{"compound": "RaMg₃Pb₂", "space_group": "C2/m, monoclinic", "method": "r2SCAN meta-GGA", "electrons per atom (filled shells, Pb 6s)": 1.8, "band centre from the Fermi level (filled shells, Pb 6s) [eV]": -8.85, "electrons per atom (filled shells, Pb 6p)": 4.2, "band centre from the Fermi level (filled shells, Pb 6p) [eV]": -2.09}
{"compound": "YPd2F8", "space_group": "C2/m", "method": "r2SCAN meta-GGA", "electrons per atom (filled shells, Y 4d)": 0.9, "band centre from the Fermi level (filled shells, Y 4d) [eV]": -5.26, "electrons per atom (filled shells, Pd 4d)": 8.1, "band centre from the Fermi level (filled shells, Pd 4d) [eV]": -2.64, "electrons per atom (filled shells, F 2p)": 5.6, "band centre from the Fermi level (filled shells, F 2p) [eV]": -4.67}
{"compound": "YAu2Zn9", "space_group": "I41/amd", "method": "r2SCAN meta-GGA", "colour CIELAB (L*)": 84, "colour CIELAB (a*)": 1, "colour CIELAB (b*)": 0.00, "colour CIELAB (C*)": 1}
{"compound": "CaAuInAl", "space_group": "C2/m, monoclinic", "method": "r2SCAN meta-GGA", "nearest neighbours (Au–Al) [Å]": 2.63, "nearest neighbours (Au–In) [Å]": 2.88, "nearest neighbours (Ca–Au) [Å]": 3.02}
{"compound": "BaAgScSe₃", "space_group": "P2₁/m, monoclinic", "method": "r2SCAN+rVV10", "nearest neighbours (Ag–Se) [Å]": 2.61, "nearest neighbours (Sc–Se) [Å]": 2.69, "nearest neighbours (Ba–Se) [Å]": 3.22}
{"compound": "HfCrB4", "space_group": "Pbam", "method": "r2SCAN meta-GGA", "site moments (Hf) [μB]": -0.03, "site moments (Cr) [μB]": 1.16}
{"compound": "potassium iodate", "space_group": "R3, rhombohedral", "method": "r2SCAN meta-GGA", "mean electron effective mass [electron masses]": 0.67}
{"compound": "Ti₃Zn", "space_group": "Pm3̄m, cubic", "method": "r2SCAN meta-GGA", "colour CIELAB (L*)": 79, "colour CIELAB (a*)": 3, "colour CIELAB (b*)": 5, "colour CIELAB (C*)": 6}